Calculated properties

[ωB97M(2) with measured sublimation enthalpies] the reaction MoH2Cp2(g) + 20 N2O(g) → Mo(s) + 10 CO2(g) + 6 H2(g) + 20 N2(g) (remark: the same calculation in ωB97M-V missed its lab check): reaction enthalpy at 298 K = -60.31 eV
[ωB97M(2) with measured sublimation enthalpies] reaction Ru(cymene)(tmm)(g) + 14 HCOOH(g) → Ru(s) + 28 CO(g) + 24 H2(g), cymene: p-cymene, tmm: trimethylenemethane (remark: the same calculation in ωB97M-V missed its lab check): reaction enthalpy at 298 K = 22.08 eV